Task: estimate the PBE0-D3(BJ) result for the gas-phase reaction CdBr2 → CdBr + Br.
Answer: bond dissociation enthalpy at 298 K 329.6 kJ/mol and reaction entropy at 298 K and 1 bar 138 J/(mol K)

Q: What does ωB97M-V//PBE0-D3(BJ) give for the gas-phase reaction Rh(CO)3(NO) → Rh(CO)3 + NO (remark: not checked against measurements; unsure, as CCSD(T) disagrees)?
A: The bond dissociation enthalpy at 298 K is 110.4 kJ/mol, the Gibbs energy of reaction at 298 K and 1 bar is 59 kJ/mol, the Gibbs energy of reaction at 500 K and 1 bar is 22 kJ/mol and the Gibbs energy of reaction at 700 K and 1 bar is -14 kJ/mol.